Simulation summary

DFT-r2SCAN predicts that ordered Sn0.125Ge0.125Si0.75 (space group P1, triclinic) has a formation energy from the elements of 0.06 eV per atom.

PBEsol+D3(BJ) predicts that Na3SbS4 (space group I-43m, cubic) has a formation energy from the elements of -0.91 eV per atom.

TM predicts that ReNb2Te6 (space group C2/m, monoclinic) (remark: doubtful: it includes the strain energy of another functional's geometry) has a formation energy from the elements of -0.35 eV per atom.

rev-vdW-DF2 gives ordered Hf0.75Ti0.25Te2 (space group C2/m, monoclinic) a formation energy from the elements of -0.79 eV per atom.

AM05 gives Hf2Zr2RuRh3 (space group P1) (remark: doubtful: it includes the strain energy of another functional's geometry) a formation energy from the elements of -0.75 eV per atom.

SCAN gives Ta2O5 (space group Cmmm, orthorhombic) (remark: doubtful: it includes the strain energy of another functional's geometry) a formation energy from the elements of -3.08 eV per atom. In experiments on Ta2O5 (β), the formation enthalpy is -489 kcal/mol (powder, 298.15 K, combustion bomb calorimetry).

DFT (LDA) predicts that PtRuW2 (space group Pmmm, orthorhombic) has a formation energy from the elements of -0.14 eV per atom.

DFT (LDA) predicts that Fe2S3 (space group R-3c, rhombohedral) (remark: doubtful: it includes the strain energy of another functional's geometry) has a formation energy from the elements of -0.74 eV per atom.

DFT-r2SCAN gives Ru2BiScO6 (space group C2/m, monoclinic) a formation energy from the elements of -1.38 eV per atom.

SevenNet-0 (machine-learned potential) gives Al2InYO6 (space group Cm, monoclinic) a formation energy from the elements of -2.67 eV per atom.

DFT (LDA) predicts that GaIn3P3Sb (space group Cm, monoclinic) (remark: doubtful: it includes the strain energy of another functional's geometry) has a formation energy from the elements of -0.15 eV per atom.

DFT (LDA) predicts that ZnNiAs (space group P4/nmm, tetragonal) (remark: doubtful: it includes the strain energy of another functional's geometry) has a formation energy from the elements of -0.23 eV per atom.

r2SCAN+rVV10 gives Co2Te (space group Cmcm, orthorhombic) (remark: doubtful: it includes the strain energy of another functional's geometry) a formation energy from the elements of 0.02 eV per atom.

r2SCAN+rVV10 gives W4TiSe10 (space group P-3m1, trigonal) a formation energy from the elements of -0.51 eV per atom.

optPBE-vdW gives SnAuSb (space group P4_222, tetragonal) a formation energy from the elements of -0.01 eV per atom.

DFT (LDA) gives AgH4WNTe4 (space group I-4, tetragonal) (remark: doubtful: it includes the strain energy of another functional's geometry) a formation energy from the elements of -0.14 eV per atom.

DFT-PBEsol predicts that PoCl2 (space group Fm-3m, cubic) has a formation energy from the elements of -0.14 eV per atom.

DFT-PBEsol predicts that Ga5AlAs4Sb2 (space group P3m1) has a formation energy from the elements of -0.22 eV per atom.

DFT (LDA) gives CaSb4 (space group P21/c) (remark: doubtful: it includes the strain energy of another functional's geometry) a formation energy from the elements of -0.24 eV per atom.

DFT-HSE06 gives MoNiH6 (space group R-3m, rhombohedral) a formation energy from the elements of 0.38 eV per atom.

PET-OMat-S (machine-learned potential) gives AlAg3Cu4 (space group Pmm2) a formation energy from the elements of 0.02 eV per atom.

rev-vdW-DF2 predicts that Nb4SiC5 (space group R3m) has a formation energy from the elements of 0.36 eV per atom.

DFT-HSE06 predicts that YMn3Al9 (space group C2/m) (remark: doubtful: it includes the strain energy of another functional's geometry) has a formation energy from the elements of 0.07 eV per atom.

vdW-DF2 gives Ti2ZrSe4Te2 (space group P-3m1) a formation energy from the elements of -1.05 eV per atom.